According to HSE, Fe3Ge2O8 in Cmce has a ΔHf of -1.68 eV/atom.
At the r2SCAN+rVV10 level, SeO2 in P21 shows a shear elastic modulus of 14 GPa and an elastic modulus of 34 GPa.
At the r²SCAN level, Cu3In2Sn in P6/mmm shows a magnetic moment per atom of 0.00 μ_B/atom.
According to rev-vdW-DF2, Ca4InO in Cmcm has a volume of 25.1 A^3/atom.
According to r²SCAN, β-WB in Cmcm has a ΔHf of -0.36 eV/atom. As measured, WB (α, tetragonal Bg α-MoB-type, I41/amd) has a formation enthalpy of -63 kJ/mol (298 K).
According to HSE, Li6O2Te in Fm-3m has a theoretical minimum direct band gap of 2.51 eV, a theoretical energy gap including spin-orbit interaction of 2.36 eV, a mass density of 2.65 g/cm3 and a ΔE vs. competing phases of 177 meV atom⁻¹.
According to HSE, Cs8Pb7SnO12 in Pm has a theoretical band gap Eg of 3.13 eV.
According to PBE0, LiBa23Sr6O30 in P1 has a ΔHf of -2.55 eV/atom.